Simulation summary

The (001) surface of Fr4RbBr5 (Immm) (12.8 Å film) was studied in r²SCAN, where its ionization energy equals 5.61 eV.
A two-dimensional crystal of Bi4Sb2Se4Te5 (Cm) (2-layer-thick film) was studied in r2SCAN+rVV10 (remark: doubtful), where its ionization energy equals 5.25 eV.
Within GGA-PBEsol, the (10-10) surface of MgHfN2 (R-3m) (3.7 Å film) is found to have an ionization energy of 3.82 eV.
Within r2SCAN+D3(BJ), a two-dimensional crystal of FGaS (Pnnm) (4-layer-thick film) is found to have an ionization energy of 8.69 eV.
Within HSE12s, the AlAsSeZn (11-20) surface (R3m) (6.0 Å thin film) is found to have an ionization energy of 6.01 eV.
A neutral Se vacancy (site 2 of 4) in a sheet of InGa3Se4 (32-atom cell) was studied in GGA-PBEsol (remark: doubtful), where its ionization energy equals 5.63 eV.
Within GGA-PBEsol, a two-dimensional crystal of BaC2F2O6Pb2 (R-3m) (1L nanosheet) is found to have an ionization energy of 5.20 eV.
The (11-20) surface of Al4PAs3 (P3m1) (9.9 Å film) was studied in HISS, where its ionization energy equals 6.26 eV.
The (11-20) surface of Ge5Si4C (R3m) (3.8 Å film) was studied in HSE, where its ionization energy equals 4.88 eV.
Within WC, the (11-20) surface of In2GaPSb2 (P3m1) (4.4 Å film) is found to have an ionization energy of 4.96 eV.
the Ca2MgS3 (100) surface (Immm) (11.6 Å thin film) was studied in LDA, where its ionization energy equals 4.82 eV.
Within optB88-vdW, a (101)-cut slab of FIRb (about 8 Å thick, orientation given in the ordered crystal's axes, with cesium in place of the outermost rubidium) is found to have an ionization energy of 3.92 eV.